Calculated properties

We ran BSE on r2SCAN on Ga3N2O2F11 (C2/c, monoclinic) (element: N) and found that its depth of the N K edge's first peak under the conduction band by the Bethe-Salpeter equation is 7.5 eV and its linear dichroism of the N K edge is 24.81 Mb. When ZnAlNOF6 (Pnma, orthorhombic) (element: N) is calculated with BSE on r2SCAN, the depth of the N K edge's first peak under the conduction band by the Bethe-Salpeter equation is 8.1 eV and the linear dichroism of the N K edge is 24.09 Mb.